First-principles data

- rutile phase of TiO2, (101) film at -1% biaxial strain, space group P21/c, the ideal rutile cell's axes, single domain at 0 K and fixed strain: r2SCAN+rVV10 with PBEsol's Born charges and ε∞ (remark: this method missed its lab check; undoped rutile TiO2 comes out much too soft) cross-plane relative permittivity ε_r from the D–E chord between ±1 MV/cm 252, through-thickness polarization induced by a 1 MV/cm field 22.20 μC/cm2, out-of-plane energy storage density at 1 MV/cm 9.82 J/cm³
- 4H-SiC (P63mc) with P on 6.25% of the Si sites (3.0×10²¹ cm⁻³), periodic array of neutral dopants, site beside 4 C (quasi-cubic), at the undoped r2SCAN lattice, site symmetry 3m, no spin-orbit coupling: HSE06 on r2SCAN geometries (remark: not checked against measurements; another form is close in energy, and other methods may prefer it) band velocity renormalization v/v_undoped at the Fermi surface (corrected for Brillouin-zone folding) 1.02, spectral weight retained by the unfolded band at E_F 86 %, P character of the band at the Fermi surface 16 %, contribution of the replaced host atom to the band at the Fermi surface before doping 4.6 %
- GaN(0001)-2×2, N adatom structure, H-covered, neutral Ge atom on Ga's site, lateral cell area of 1.05 nm²: r2SCAN+rVV10 (remark: the polar slab has an unscreened field) Bader charge of the Ge atom (in the top atomic layer (a covered site)) 1.92 e, Bader charge of the Ge atom (in the top atomic layer (a site that bears an adatom)) 1.46 e, Bader charge of the Ge atom (in the third atomic layer) 2.08 e, Bader charge of the Ge atom (in the fifth atomic layer) 2.06 e
- Ta2AlC [P63/mmc], H bound to the Al vacancy, H coordinated by 3 Ta: RPBE on rescaled r2SCAN geometries (remark: not checked against measurements) E_b of interstitial H to the vacancy (no ZPE, E_b > 0 for attraction) 1.20 eV, E_b(H–vacancy) for interstitial H (positive = bound, incl. r²SCAN ZPE) 1.15 eV
- VO(OH) + O channel of gas-phase VO2(OH) dissociation: r2SCAN-D4//ωB97X-D3(BJ) (remark: not checked against measurements) ΔE_diss(0 K) 6.28 eV
- amorphous Al2O3 surface bearing 7.2 OH groups per nm², reaction Mo(CO)6 → Mo(CO)5* + CO at a full inhibitor layer of ethanol (bound by EtOH + OH* → C2H5O* + H2O; 5.4 per nm²), less one molecule per cell,, 1.11 nm² surface unit cell, gas-phase pressure of 10 Pa: transition-state theory on optB88-vdW//r2SCAN+rVV10 (remark: not checked against measurements; an unconfirmed saddle; one patch of a glass that a learned potential made; the separated products may be too high; the slab has a lower form; with estimated vibrations) log10(r_net / s⁻¹) per site at 150 °C, competing reactions neglected -27.8, log10(r_net / s⁻¹) per site at 250 °C, competing reactions neglected -22.5, log10(r_net / s⁻¹) per site at 350 °C, competing reactions neglected -18.9
- zinc-blende aluminium phosphide [F-43m], oxygen at the phosphorus position, charge state +1, off-center O, free-carrier scattering neglected, defect concentration 1×10²⁰ cm⁻³: PBEsol (partly with r2SCAN force constants) + T-matrix and Boltzmann transport (remark: the same calculation in r2SCAN missed its lab check on dopants that give free carriers; the defect's scattering is probably a little low) reduction in lattice thermal conductivity at 300 K 50 %, extra thermal resistivity at T = 300 K 12 m K/kW
- Ru(0001) with no preadsorbed species, band of the umbrella of CH3 bonded to N (mixed with the antisymmetric deformation of CH3 bonded to N; 7 modes per cell) at the reacting site after the step Hf(NMe2)4 → Hf(NMe2)3* + NMe2*, A_cell = 1.0 nm²: rev-vdW-DF2 (remark: such values missed their lab check in r2SCAN+rVV10; the product may have lower forms) mean harmonic wavenumber weighted by IR intensity 1396 cm-1
- the aqueous conversion of [Fe(NH3)3(OH)(H2O)2]²⁺ (octahedral, sextet) to [Fe(NH3)3(OH)(H2O)2]²⁺ (octahedral, doublet): LC-ωPBE-D3(BJ)/SMD//B3LYP-D4 with no outer waters (remark: not checked against measurements) standard Gibbs free energy change at 25 °C 29.3 kJ mol⁻¹
- α-cristobalite SiO2(101) with 4.9 single silanols per nm², reaction Zr-O-H* + HfCl4 → Zr-O-HfCl3* + HCl (next cycle's ligand exchange; following O-H* + ZrCl4 → O-ZrCl3* + HCl and then O-ZrCl3* + H2O → O-ZrCl2(OH)* + HCl and then O-ZrCl2(OH)* + H2O → O-ZrCl(OH)2* + HCl and then O-ZrCl(OH)2* + H2O → O-Zr(OH)3* + HCl; the grafted Zr is bonded to one O and one OH of the surface), 1.63 nm² cell: r2SCAN+rVV10 (remark: not checked against measurements) precursor-state adsorption energy before reaction (negative = bound) -2.10 eV, reaction energy from separated reactants to separated products -0.65 eV, energy of reaction from isolated reactants to isolated products, at the best site identified -0.73 eV, E_rxn with the gaseous product still adsorbed, relative to the separated reactants -0.88 eV, ΔE_des of the gaseous product 0.23 eV
- gallium zinc oxide (amorphous, 1 Ga per 5 Zn), Zn atom (bonded to 4 O; 3.30 Å from the defect) at an O vacancy holding one H (charge -1; as H on metal; the missing O was bonded to 2 Ga and 1 Zn; nearest metals Ga at 1.7 Å, Zn at 1.8 Å, Ga at 2.5 Å, Zn at 3.1 Å and Zn at 3.3 Å): LAK on r2SCAN geometries (remark: such values missed their lab check; a learned potential made the glass; metals trap two of the electrons, and in HSE06 such forms are almost never as stable as charge +1) ⁶⁷Zn quadrupole coupling constant (C_Q) -9.8 MHz
- rutile stannic oxide, tin-site vacancy, charge -3, spin 1/2, about C1 symmetry, nucleus: Sn with 6 O at 2.01 to 2.08 Å, 2.06 Å from the atom with the most spin: HSE06 atomic spin population (Voronoi partitioning) -0.007 electrons, net s-electron spin within the atom's projector augmented-wave sphere -0.006 electrons, site-projected net spin of p character (PAW sphere) -0.008 electrons, N_f↑ − N_f↓ in the atom's PAW sphere 0.003 electrons
- bare cubic TaN(100), distorted, reaction MoO2Cl2 → MoOCl2* + O*, slab cell with a surface area of 1.54 nm²: RPBE//r2SCAN+rVV10 (remark: not checked against measurements; a structure isn't fully relaxed; its electronic state is in doubt; other bonds change too; the ideal slab's distortion is peculiar to this cell; the product is barely a minimum) energy change of reaction from isolated reactants to adsorbed products -3.03 eV
- electron-impact fragmentation of CHF2CF2 gas into the cation CHF2CF⁺ and the atomic anion F⁻, parent molecule: 1,1,2,2-tetrafluoroethyl radical: ωB97M-V//ωB97X-D3(BJ) (remark: not checked against measurements) thermochemical reaction threshold ΔE(0 K) 11.38 eV
- ScOs2 [P63/mmc]: r²SCAN lattice parameter a 5.1806 Å, c 8.5263 Å; vs observed: a = 5.179, c = 8.484 Å (C14)
- atomic Ti adsorbed on Si-terminated C54-TiSi2(111): rev-vdW-DF2 q_ads (Bader) 0.96 e, ΔΦ upon adsorption (1 adsorbate per 1.36 nm²) -0.29 eV, top harmonic vibrational frequency of the adsorbed species 215 cm-1